Computed values

BaNiSn2Ge [I4mm] by MACE-MPA-0 (machine-learned potential) -> bulk modulus 59 GPa
In2GaBP3Sb [Amm2] by PBEsol (remark: doubtful: the gap is so narrow that the bands may be inverted) -> mean electron mass 0.08 electron masses
ZrCuAg [I4mm], cell parameters taken from ZrPdAg by r2SCAN+SOC -> density of states within about 0.2 eV of the Fermi level 0.521 states/eV per atom, mean Fermi velocity 2.260 10⁵ m/s
CrVO4-type InVO4, uniaxial [100] strain of +0.8% by PBEsol -> lowest optical phonon at the zone centre (negative if imaginary) 101.6 cm⁻¹, mean electronic relative permittivity 4.173, long-wavelength refractive index (mean over directions) 2.043
AuCuIn4 [P4/mmm], (110) in-plane biaxial strain of +1% by PBEsol -> density of states within about 0.2 eV of the Fermi level 0.338 states/eV per atom, energy relative to the unstrained cell 1.367 meV/atom, mean in-plane stress, positive in tension 1.067 GPa
HgZn3SeTe3 [Amm2] by PET-MAD-S 1.6 (machine-learned potential) -> bulk modulus 47 GPa
In2GaSb3 [I-4m2] by TASK -> computed smallest direct gap 0.259 eV
Cs3PO2S2 [Imm2] by r2SCAN -> energy of formation -1.76 eV per atom
SrMgZnGa2 [I-4m2] by r2SCAN -> resistivity at 300 K 13.8 μΩ cm
Pd2Cd5Cu [Cmmm] by r2SCAN (remark: without LO-TO splitting) -> top optical phonon 185 cm⁻¹
Ga4NP3 [P-4m2] by SG4 -> computed smallest direct gap 0.503 eV
MoRhCu2 [P4/mmm], on the lattice of TiRhCu2 by HSE06 -> computed band gap 0.00 eV
TaIrSi [F-43m] by r2SCAN -> lowest optical phonon at the zone centre (negative if imaginary) 201.2 cm⁻¹
AgCNS [Pnnm], +1.5% biaxial strain in the (001) plane by DD-RSH-CAM -> computed smallest direct gap 4.955 eV
V2Ni3 [I4/mmm], on the lattice of V2Pd3 by r2SCAN -> lowest optical phonon at the zone centre (negative if imaginary) 81.28 cm⁻¹
Mg5Pd [P-62m] by revTPSS -> density of states within about 0.2 eV of the Fermi level 0.377 states/eV per atom
Ca5Pd [P-62m] by revTPSS -> density of states within about 0.2 eV of the Fermi level 0.835 states/eV per atom
PbGe3 [R3m] by r2SCAN -> density 6.471 g/cm³, mean distance to the nearest neighbour 2.554 Å, lattice constant a 4.238 Å, lattice constant c 42.08 Å, mean distance from the Pb site to its 4 nearest neighbours 2.683 Å
In4P2BiSb [P3m1] by SOGGA -> bulk modulus 50 GPa
TiRhAs [F-43m] by r2SCAN (remark: without LO-TO splitting) -> top optical phonon 254 cm⁻¹
Zn2SSe [Cm] by Stillinger-Weber (force field) -> highest zone-centre vibration of the computed cell 443.8 cm⁻¹
MgCdSSe [P63mc] by PBEsol -> hole mass (harmonic mean over directions) 0.347 m_e, shear modulus (Hill average) 16.01 GPa, Young's modulus (Hill average) 43.67 GPa, elastic constant C11 76.41 GPa, elastic constant C12 45.70 GPa
ordered Ge2.5Si1.5C3 [Cm] by optB88-vdW (remark: doubtful: it includes the strain energy of another functional's geometry) -> energy of formation 0.44 eV per atom
SrCu2O2 [I41/amd], uniaxial [001] strain of +2% by r2SCAN -> mean transverse strain -0.933 %
Cu [Fm-3m] by HSEsol -> computed band gap 0.00 eV [measured: band gap = 0 eV (a metal, no gap)]
Sr3ZnO4 [I-42m] by PBEsol -> mean electron mass 0.38 electron masses
ZnSb2 [Pna21] by AM05 -> volume 30.9 Å³ per atom
CdHgZn6Se8 [P3m1] by PBEsol (remark: doubtful) -> mean lattice thermal conductivity at 300 K 2.445 W/(m K), lattice thermal conductivity along the c axis at 300 K 1.141 W/(m K), mean lattice thermal conductivity at 300 K with a single isotope of each element 2.526 W/(m K)
Zr4CO3 [Pm-3m] by HSE06 -> volume 12.0 Å³ per atom
BaCaRh2Ge2 [P4mm] by SCAN (remark: doubtful: it includes the strain energy of another functional's geometry) -> energy of formation -0.83 eV per atom
ZrSi2C3 [Pmm2] by r2SCAN -> volume 12.2 Å³ per atom
HfPd2Al [I4/mmm] by LDA (remark: doubtful: it includes the strain energy of another functional's geometry) -> energy of formation -0.86 eV per atom